Computed values

Be2TeS (space group I-42d); r²SCAN; ε_∞ (r2SCAN): 6.17
AgGaAl2Sb2Te2 (space group P-4m2, no. 115); r²SCAN; ε_∞ (r2SCAN): 9.70
Hg3V2O6 (space group P-1, no. 2); r²SCAN; ε_∞ (r2SCAN): 8.29
InGaSe3 (space group Cc, no. 9); r²SCAN; ε_∞ (r2SCAN): 7.10
BiTaO4 (space group Pnna, no. 52); r²SCAN; ε_∞ (r2SCAN): 5.28
Ti6O9(BO3)N (space group P-6, no. 174); r²SCAN; ε_∞ (r2SCAN): 5.97
BeSiAsP (space group Pmm2, no. 25); r²SCAN; ε_∞ (r2SCAN): 9.22
Ba3Y4O9 (space group R32, no. 155); r²SCAN; ε_∞ (r2SCAN): 3.90
CsMgAlF6 (space group Imma, no. 74); r²SCAN; ε_∞ (r2SCAN): 2.06
Al2BiP (space group I-42d, no. 122); r²SCAN; ε_∞ (r2SCAN): 10.62
alpha-NbO2; r²SCAN; ε_∞ (r2SCAN): 9.84; vs experiment: electronic permittivity 7.2 (low-temperature phase (distorted rutile), in the basal plane, 298 K, IR reflectance oscillator fit)
PbSeO3 (space group P2_1/m, no. 11); r²SCAN; ε_∞ (r2SCAN): 4.43